Calculated properties

Calculations on an N atom (in C8H24N4Ta; bonded to 2 C and Ta; N-C 1.44 Å, N-Ta 2.07 Å) of reacted Ta(NMe2)5 (split into C8H24N4Ta (on Ru) and C2H6N (on Ru)) on clean Ru(0001) surface (coverage 0.99 per nm²) with r2SCAN ΔSCF on r2SCAN+rVV10 geometries (remark: not checked against measurements; other products may be lower) yield an initial-state part of the N 1s shift (relative to N bonded to 2 C and Ta in gaseous Ta(NMe2)5, a mean over 5 such atoms, after adding the adsorbate-free surface's work function) of 1.75 eV.
With DFT-r2SCAN, we obtain for an isolated [2-1-10] nanowire with a diameter of 1.18 nm, made of Al3Pt2 in P-3m1, #164 (29 atoms per repeat, as Al17Pt12) (remark: this method missed its lab check on elements' work functions; partly reconstructed from the ideal cut) an electron work function of 4.26 eV.
Calculations on an O atom (bonded to 2 Ga and 1 Zn at 1.87 to 2.02 Å) (the lower in coupling of 2 such) in amorphous Ga-Zn-O with Ga:Zn = 2:1 (defect-free, quenched sample 8) with DFT-r2SCAN (remark: such values missed their lab check; a learned potential made the glass; the sign means little, as η is near 1) yield a ¹⁷O quadrupolar coupling constant C_Q of 3.31 MHz and a quadrupole asymmetry parameter η of 0.95.
With r2SCAN ΔSCF on r2SCAN+rVV10 geometries, we obtain for a Sb atom (in C6H18ClSb2Si2; bonded to Cl and Sb, and to O of the surface) of the adsorbed product of the step O-SbCl2* + Sb(SiMe3)3 → O-SbCl(Sb(SiMe3)2)* + SiMe3Cl (earlier: SbCl3 binds at O-H and loses Cl as HCl) on silanol-terminated SiO2 (α-cristobalite, (101) face) with 4.9 single ≡Si–OH sites per nm² (coverage 0.61 per nm²) (remark: its lab check passed, but had no case like this; its calibration, in a metal, may not carry over; the product may have lower forms; less sure, as electrons probably drifted into a level that the hole pulls down) an E_B(Sb 3d5/2) (adsorbate-free surface E_vac = 0, calibrated to one experimental line) of 535.46 eV.
Calculations on an extra Rh atom in amorphous Zn2SiO4 (Fermi level at mid-gap) with PBEsol on r2SCAN geometries (remark: not checked against measurements; a learned potential made the glass) yield a preferred charge state of 1 e.
Calculations on the reaction HCOOH* → COOH* + H* on Mo(321) precovered with 10.8 F per nm² (1.11 nm² cell) with RPBE//rev-vdW-DF2 (remark: not checked against measurements; the layer rearranges into a higher form than its reference, and a lower one may exist) yield a reaction energy with each species adsorbed separately of 0.28 eV.
With rev-vdW-DF2, we obtain for the surface reaction NH3* + O* ⟶ NH2* + OH* on the Hf/N-terminated HfN(100) slab a nitrogen-hydrogen distance in the activated complex (bond being broken) of 1.31 Å, a H-O bond length in the transition state (forming bond) of 1.24 Å, a modulus of the imaginary harmonic frequency of the transition structure on a rigid slab of 948 cm-1 and a net Bader charge of the adsorbate at the transition state of -1.21 e.
Calculations on a Ga atom (bonded to 5 O; 2.60 Å from the defect) at interstitial H (charge +1; as a hydroxyl; nearest metals In at 2.5 Å, In at 2.6 Å, Ga at 2.6 Å, Zn at 2.7 Å and In at 2.7 Å) in amorphous phase of In-Ga-Zn-O with 2:1:3 cation stoichiometry with LAK on r2SCAN geometries (remark: such values missed their lab check; a learned potential made the glass) yield a ⁷¹Ga quadrupolar coupling constant C_Q of -16.1 MHz.